r2SCAN meta-GGA run on K1 O6 Te2 Y1 (space group Pnma) finished: theoretical E_gap = 3.45 eV
r²SCAN+D3 run on rocksalt europium(II) selenide finished: theoretical E_gap = 0.00 eV; vs measured: optical gap = 1.78 eV (298 K, optical absorption threshold)
HSE06 hybrid DFT run on Ba₂ZnWO₆ (barium zinc tungstate) (space group Fm-3m), on the r2SCAN structure finished: theoretical E_gap = 4.51 eV
HSE06 hybrid DFT run on K₃B₆O₁₀Cl (KBOC) (space group R3m), on the r2SCAN structure finished: theoretical E_gap = 6.93 eV